1. triclinic VTaTeSe<sub>7</sub> (space group P1, triclinic): TPSS (remark: doubtful: it includes the strain energy of another functional's geometry) ΔE<sub>f</sub> -0.4 eV atom⁻¹
2. orthorhombic TiZr<sub>2</sub>HfO<sub>8</sub> (space group C222, orthorhombic): r2SCAN meta-GGA (remark: doubtful: it includes the strain energy of another functional's geometry) ΔE<sub>f</sub> -3.7 eV atom⁻¹
3. TaWS2Se2 (space group P-6m2): DFT-LDA (remark: doubtful: it includes the strain energy of another functional's geometry) ΔE<sub>f</sub> -0.9 eV atom⁻¹
4. Ta3Nb3Ga4 (space group Amm2): PET-OMat-S (machine-learned potential) ΔE<sub>f</sub> -0.3 eV atom⁻¹
5. tetragonal rutile SnO<sub>2</sub>: r2SCAN meta-GGA ΔE<sub>f</sub> -1.9 eV atom⁻¹ [experiment: formation enthalpy = -581 kJ/mol (cassiterite, 298 K)]
6. orthorhombic ZnMg<sub>3</sub>S<sub>3</sub>O (space group Amm2, orthorhombic): DFT (PBEsol) ΔE<sub>f</sub> -1.5 eV atom⁻¹
7. monoclinic ordered Ge<sub>0.75</sub>Si<sub>0.25</sub>O<sub>2</sub> (space group C2, monoclinic): r2SCAN meta-GGA ΔE<sub>f</sub> -2.1 eV atom⁻¹
8. wurtzite SiC: PET-OMAD-S (machine-learned potential) ΔE<sub>f</sub> -0.3 eV atom⁻¹ [experiment: SiC (phase not stated): formation enthalpy = -65.3 kJ/mol, or -0.338 eV/atom (298 K, marked uncertain)]
9. monoclinic Sn<sub>2</sub>Ti<sub>2</sub>S<sub>7</sub>Se (space group Cm, monoclinic): PET-OMAD-S (machine-learned potential) (remark: doubtful: it includes the strain energy of another functional's geometry) ΔE<sub>f</sub> -0.8 eV atom⁻¹
10. monoclinic SnAl<sub>2</sub>Ga<sub>4</sub>Li<sub>4</sub>Ge (space group Cm, monoclinic): r2SCAN+rVV10 (remark: doubtful: it includes the strain energy of another functional's geometry) ΔE<sub>f</sub> -0.2 eV atom⁻¹
11. insizwaite (Bi<sub>2</sub>Pt): vdW-DF-cx (remark: doubtful: it includes the strain energy of another functional's geometry) ΔE<sub>f</sub> -0.2 eV atom⁻¹
12. orthorhombic NbTaCN (space group Pmm2, orthorhombic): r2SCAN meta-GGA (remark: doubtful: it includes the strain energy of another functional's geometry) ΔE<sub>f</sub> -0.9 eV atom⁻¹
13. TaMoN2 (space group P-3m1): DFT (PBE) (remark: doubtful: it includes the strain energy of another functional's geometry) ΔE<sub>f</sub> -0.7 eV atom⁻¹
14. cubic GaB<sub>3</sub>P<sub>4</sub> (space group P-43m, cubic): SevenNet-0 (machine-learned potential) ΔE<sub>f</sub> -0.3 eV atom⁻¹
15. trigonal CdMg<sub>2</sub>Cl<sub>6</sub> (space group P-31m, trigonal): SevenNet-0+D3(BJ) (machine-learned potential) ΔE<sub>f</sub> -1.8 eV atom⁻¹
16. AuGaGeTe3Se (space group P1): DFT (PBE) ΔE<sub>f</sub> -0.2 eV atom⁻¹